Simulation summary

Compound & System & Method & Peak magnitude of the restoring force acting on the H recoil [eV/Å] & Height gained by the hydrogen atom at the force maximum [Å] & Polar ejection angle θ as the H clears the surface [deg] & Surface-parallel component of the H kinetic energy at escape [eV] & Instantaneous kinetic energy of the substrate atoms as the H breaks clear [eV] & Largest displacement of any substrate atom when the hydrogen atom breaks free of the surface [Å] \\
\hline
clean Si(100)-p(2×2) (buckled dimers) + 1.7 HCl/nm² & recoil ejection of H from the surface, 3.706 eV H recoil perpendicular to and away from the surface, site 0.51 Å below the outermost atom, 1 H–Si surface bond, cell area 1.18 nm², 0 K, one run & r2SCAN molecular dynamics & 2.93 & 0.53 & 27 & 0.05 & 0.03 & 0.07 \\